* Ruddlesden-Popper phase Ca$_{3}$Zr$_{2}$O$_{7}$, at zero stress: HSE06 on r²SCAN+rVV10 geometries (remark: not checked against measurements) energy relative to 2 perovskite CaZrO3 + 1 rock-salt CaO 177.1 meV per formula unit
* an O vacancy near the interface of orthorhombic Hf0.5Zr0.5O2(100) on amorphous SiO2, 5.7 Å into the amorphous SiO2 from interface 1, at a site bonded to 2 Si: HISS (remark: one site in one model; includes a wider rearrangement of the stack; not converged with the cell's size; the same calculation in HSE06 missed its lab check) U_eff (q = +1) -0.32 eV